Cl diffusion along the coincidence interface of Cu(111) with β-Si3N4(0001), matched at 9:1 surface cells, rotated by 0°, Si3N4 strained by -0.3% and -0.3%; RPBE (remark: the same calculation in r2SCAN missed its lab check; an idealized interface); migration energy of the Cl–vacancy pair on Cu sites along [-101] 1.59 eV; migration energy of the Cl–vacancy pair on Cu sites along [1-21] 1.59 eV
tetragonal HfSiO₄ (I4₁/amd, #141), titanium–aluminum complex (Ti_Hf–Al_Si), charge +2, spin 3/2, about C1 symmetry, nucleus: Ti with 7 O at 1.93 to 2.30 Å, part of the defect, 4.64 Å from the atom with the most spin; HSE (remark: transition-metal guests' couplings missed their lab check; much of the isotropic part may be the PAW potential's error; the orbital term is left out, and may be large); ⁴⁷Ti principal hyperfine coupling constant (smallest in magnitude) 1.38 MHz; ⁴⁷Ti principal hyperfine coupling constant (intermediate in magnitude) 1.52 MHz; largest-magnitude principal value of the ⁴⁷Ti hyperfine tensor 1.68 MHz; core-polarization contribution to the ⁴⁷Ti isotropic hyperfine coupling -0.62 MHz